First-principles data

We ran r2SCAN+rVV10 on Np₂CsSe₆ [C2/m, monoclinic] and found that its states at the Fermi level per eV per atom of its element (Np 6d) is 0.073, its states at the Fermi level per eV per atom of its element (Np 5f) is 1.12 and its states at the Fermi level per eV per atom of its element (Se 4p) is 0.12.
We ran r²SCAN on Zn₃MnSc₂ [P6₃/mmc, hexagonal] and found that its states at the Fermi level per eV per atom of its element (Sc 3d) is 1.10, its states at the Fermi level per eV per atom of its element (Mn 3d) is 0.58 and its states at the Fermi level per eV per atom of its element (Zn 3d) is 0.015.
We ran r²SCAN on Al₂Ag₂Y [I4/mmm, tetragonal] and found that its states at the Fermi level per eV per atom of its element (Y 4d) is 1.03, its states at the Fermi level per eV per atom of its element (Ag 4d) is 0.079 and its states at the Fermi level per eV per atom of its element (Al 3p) is 0.49.
We ran r²SCAN on Au₂ThSi₂ [I4/mmm, tetragonal] and found that its states at the Fermi level per eV per atom of its element (Th 6d) is 0.36, its states at the Fermi level per eV per atom of its element (Th 5f) is 0.38, its states at the Fermi level per eV per atom of its element (Au 5d) is 0.065 and its states at the Fermi level per eV per atom of its element (Si 3p) is 0.17.